Computed values

* rhombohedral thallium tantalum fluoride (TlTaF$_6$) [R-3]: r2SCAN D$_{calc}$ 6.37 g/cm³, decomposition energy ΔE$_d$ (compound minus competing phases) -50 meV/atom, cohesive energy 5.12 eV/atom
* Ag$_3$Pd on Pd(111) at 150 °C and +2% strain: RPBE harmonic vibrations ν(M–CO) of atop CO 427 cm^-1, C–O stretching mode of atop-bound CO 2033 cm^-1